First-principles data

2H-tungsten disulfide (space group P6_3/mmc), Se_{S} defect by r2SCAN+rVV10 -> Bader charge of the Se atom (defect charge 0) -0.51 e